Calculated properties

According to r2SCAN, NbTiSc₂N₄ (P2/m) has an occupation n_3d per Sc atom of 1.5, an occupied Sc 3d band center relative to the Fermi level of -4.26 eV, an occupation n_3d per Ti atom of 2.4, an occupied Ti 3d band center relative to the Fermi level of -3.79 eV, an occupation n_4d per Nb atom of 3.3 and an occupied Nb 4d band center relative to the Fermi level of -4.35 eV. At the r²SCAN+U level, Ba2CuMgCr2F14 (C2/c) shows an occupation n_2p per F atom of 5.7 and a fluorine 2p band centre (filled states only, valence band top at zero) of -3.60 eV. At the r²SCAN+rVV10 level, C20H24Cl4N6Zn2 (P-1) shows an occupation n_2p per C atom of 2.8, a carbon 2p band centre (filled states only, valence band top at zero) of -4.47 eV, an occupation n_3p per Cl atom of 5.7 and a chlorine 3p band centre (filled states only, valence band top at zero) of -0.77 eV. At the r2SCAN level, GaY₄Se₃ (Cmmm) shows an occupation n_4d per Y atom of 2.0, an occupation n_4s per Ga atom of 1.2, an occupied Ga 4s band center relative to the Fermi level of -6.17 eV, an occupation n_4p per Ga atom of 2.6, an occupied Ga 4p band center relative to the Fermi level of -1.29 eV and an occupation n_4p per Se atom of 4.6. At the r2SCAN level, AlNi₈Ge₂ (C2/m) shows an occupation n_3d per Ni atom of 8.9, an occupied Ni 3d band center relative to the Fermi level of -1.95 eV, an occupation n_3p per Al atom of 2.5, an occupied Al 3p band center relative to the Fermi level of -4.08 eV, an occupation n_4s per Ge atom of 1.5 and an occupied Ge 4s band center relative to the Fermi level of -9.91 eV. At the r2SCAN level, InAu₂Pd₅ (I4/mmm) shows an occupation n_5p per In atom of 1.9 and an occupied In 5p band center relative to the Fermi level of -3.59 eV. According to r2SCAN, Fe₅WTa₆ (Cmmm) has an occupation n_5d per Ta atom of 4.0, an occupied Ta 5d band center relative to the Fermi level of -2.70 eV, an occupation n_5d per W atom of 5.2, an occupied W 5d band center relative to the Fermi level of -2.44 eV, an occupation n_3d per Fe atom of 6.8 and an occupied Fe 3d band center relative to the Fermi level of -2.09 eV. At the r2SCAN level, Ga₅ZnIr₆ (Immm) shows an occupation n_5d per Ir atom of 8.2, an occupied Ir 5d band center relative to the Fermi level of -3.52 eV, an occupation n_3d per Zn atom of 10, an occupied Zn 3d band center relative to the Fermi level of -7.76 eV, an occupation n_4s per Ga atom of 1.0 and an occupied Ga 4s band center relative to the Fermi level of -8.72 eV. According to r2SCAN, Ir₄MnTi₃ (P4/mmm) has an occupation n_3d per Ti atom of 2.8, an occupied Ti 3d band center relative to the Fermi level of -3.38 eV, an occupation n_3d per Mn atom of 5.5, an occupied Mn 3d band center relative to the Fermi level of -3.36 eV, an occupation n_5d per Ir atom of 8.0 and an occupied Ir 5d band center relative to the Fermi level of -3.92 eV. At the r²SCAN+rVV10 level, C₁₀H₁₄Cd₂Cl₄CuN₄O₈ (P1̄) shows an occupation n_3d per Cu atom of 9.2, a copper 3d band centre (filled states only, valence band top at zero) of -2.19 eV, an occupation n_4d per Cd atom of 10, a cadmium 4d band centre (filled states only, valence band top at zero) of -7.13 eV, an occupation n_2p per C atom of 2.2 and a carbon 2p band centre (filled states only, valence band top at zero) of -5.89 eV. According to r2SCAN, dugganite-type V₂Zn₃Pb₃TeO₁₄ has an occupation n_2p per O atom of 5.0 and an oxygen 2p band centre (filled states only, valence band top at zero) of -2.28 eV. At the r2SCAN level, FeRh4In3 (P4/mmm) shows an occupation n_5p per In atom of 2.1 and an occupied In 5p band center relative to the Fermi level of -4.19 eV. According to r²SCAN+rVV10, CdSrAsI (R3̄m) has an occupation n_4d per Cd atom of 10, a cadmium 4d band centre (filled states only, valence band top at zero) of -8.50 eV, an occupation n_4s per As atom of 1.8, an arsenic 4s band centre (filled states only, valence band top at zero) of -10.23 eV, an occupation n_4p per As atom of 4.8 and an arsenic 4p band centre (filled states only, valence band top at zero) of -1.90 eV. According to r2SCAN, Ir₅Ru₃ (Pmm2) has an occupation n_4d per Ru atom of 7.1, an occupied Ru 4d band center relative to the Fermi level of -3.51 eV, an occupation n_5d per Ir atom of 7.8 and an occupied Ir 5d band center relative to the Fermi level of -4.15 eV. According to r2SCAN, CuMnY₂C (P4/mmm) has an occupation n_4d per Y atom of 2.1, an occupied Y 4d band center relative to the Fermi level of -2.08 eV, an occupation n_3d per Mn atom of 5.5, an occupied Mn 3d band center relative to the Fermi level of -2.81 eV, an occupation n_3d per Cu atom of 9.7 and an occupied Cu 3d band center relative to the Fermi level of -2.78 eV. According to r2SCAN, EuHfRh2 (P4/mmm) has an occupation n_5d per Eu atom of 1.7, an occupied Eu 5d band center relative to the Fermi level of -2.26 eV, an occupation n_4f per Eu atom of 6.8, an occupied Eu 4f band center relative to the Fermi level of -0.40 eV, an occupation n_5d per Hf atom of 2.7 and an occupied Hf 5d band center relative to the Fermi level of -3.17 eV. According to r²SCAN+rVV10, ordered Hg₁.₅Cd₁.₅PCl₃ (P3̄m1) has an occupation n_5d per Hg atom of 9.9, a mercury 5d band centre (filled states only, valence band top at zero) of -5.37 eV, an occupation n_4d per Cd atom of 10, a cadmium 4d band centre (filled states only, valence band top at zero) of -7.20 eV, an occupation n_3p per P atom of 4.3 and a phosphorus 3p band centre (filled states only, valence band top at zero) of -1.43 eV. According to r2SCAN, Sn₂Zr₆P (P6̄2m) has an occupation n_4d per Zr atom of 3.1, an occupied Zr 4d band center relative to the Fermi level of -1.74 eV, an occupation n_5s per Sn atom of 1.3, an occupied Sn 5s band center relative to the Fermi level of -8.00 eV, an occupation n_5p per Sn atom of 3.0 and an occupied Sn 5p band center relative to the Fermi level of -2.68 eV. At the r2SCAN level, Cr₃Se₈ (R3̄) shows an occupation n_3d per Cr atom of 4.8, an occupied Cr 3d band center relative to the Fermi level of -2.70 eV, an occupation n_4p per Se atom of 4.3 and an occupied Se 4p band center relative to the Fermi level of -3.56 eV. At the r2SCAN level, RhVAs (Pnma) shows an occupation n_4p per As atom of 3.7 and an arsenic 4p band centre (filled states only, valence band top at zero) of -5.07 eV. According to r²SCAN+rVV10, C₁₂H₁₃FO₄ (P2₁) has an occupation n_2p per F atom of 5.3 and a fluorine 2p band centre (filled states only, valence band top at zero) of -5.53 eV. At the r2SCAN level, Pd₂Ni₂TiZr₂As₄ (Pm) shows an occupation n_4d per Zr atom of 3.1, an occupied Zr 4d band center relative to the Fermi level of -2.93 eV, an occupation n_3d per Ti atom of 2.9, an occupied Ti 3d band center relative to the Fermi level of -2.30 eV, an occupation n_3d per Ni atom of 8.9 and an occupied Ni 3d band center relative to the Fermi level of -2.23 eV. At the r2SCAN level, CuY₅ (C2/m) shows an occupation n_4d per Y atom of 2.1, an occupied Y 4d band center relative to the Fermi level of -1.07 eV, an occupation n_3d per Cu atom of 9.7 and an occupied Cu 3d band center relative to the Fermi level of -3.09 eV. According to r2SCAN, LaMg2Al (F-43m) has an occupation n_5d per La atom of 3.2, an occupied La 5d band center relative to the Fermi level of -2.18 eV, an occupation n_4f per La atom of 0.1, an occupied La 4f band center relative to the Fermi level of -1.11 eV, an occupation n_3p per Al atom of 2.6 and an occupied Al 3p band center relative to the Fermi level of -2.19 eV. According to r²SCAN+rVV10, TiRb₂Br₅Cl (I4mm) has an occupation n_4p per Rb atom of 6.0, a rubidium 4p band centre (filled states only, valence band top at zero) of -9.38 eV, an occupation n_3d per Ti atom of 2.5, an occupation n_4p per Br atom of 5.5, a bromine 4p band centre (filled states only, valence band top at zero) of -1.60 eV and an occupation n_3p per Cl atom of 5.5. At the r2SCAN level, BiCu₅Y₁₂ (Immm) shows an occupation n_6p per Bi atom of 3.9 and an occupied Bi 6p band center relative to the Fermi level of -3.10 eV. At the r²SCAN+rVV10 level, C₁₄H₁₄N₂NiO₅S₂ (P1̄) shows an occupation n_2p per N atom of 3.6, a nitrogen 2p band centre (filled states only, valence band top at zero) of -5.08 eV, an occupation n_1s per H atom of 0.6, a hydrogen 1s band centre (filled states only, valence band top at zero) of -6.51 eV, an occupation n_3d per Ni atom of 8.3 and a nickel 3d band centre (filled states only, valence band top at zero) of -1.44 eV. According to r²SCAN+rVV10, Ga₂PdI₈ (C2/m) has an occupation n_4d per Pd atom of 9.1, a palladium 4d band centre (filled states only, valence band top at zero) of -2.04 eV, an occupation n_4s per Ga atom of 1.1, a gallium 4s band centre (filled states only, valence band top at zero) of -7.03 eV, an occupation n_4p per Ga atom of 1.8 and an occupation n_5p per I atom of 5.1. At the r²SCAN+U+rVV10 level, Cu₄KCl₇ (Pmn2₁) shows an occupation n_3p per K atom of 6.0, an occupied K 3p band center relative to the Fermi level of -12.99 eV, an occupation n_3d per Cu atom of 9.6, an occupied Cu 3d band center relative to the Fermi level of -2.71 eV, an occupation n_3p per Cl atom of 5.6 and an occupied Cl 3p band center relative to the Fermi level of -3.20 eV. At the r2SCAN level, TlUO3F (P21/m) shows an occupation n_6s per Tl atom of 1.9, a thallium 6s band centre (filled states only, valence band top at zero) of -2.59 eV, an occupation n_6p per Tl atom of 0.4, a thallium 6p band centre (filled states only, valence band top at zero) of -3.29 eV, an occupation n_6d per U atom of 1.6 and a uranium 6d band centre (filled states only, valence band top at zero) of -3.70 eV. According to r2SCAN, Li3Y2AlS6 (C2/m) has an occupation n_4d per Y atom of 1.8, an occupation n_3p per Al atom of 1.6, an occupation n_3p per S atom of 4.9 and a sulfur 3p band centre (filled states only, valence band top at zero) of -1.78 eV. According to r2SCAN, Rb₆PoO₆ (R3̄) has an occupation n_4p per Rb atom of 6.0, a rubidium 4p band centre (filled states only, valence band top at zero) of -10.27 eV, an occupation n_6p per Po atom of 1.4, a polonium 6p band centre (filled states only, valence band top at zero) of -3.61 eV, an occupation n_2p per O atom of 5.2 and an oxygen 2p band centre (filled states only, valence band top at zero) of -0.98 eV.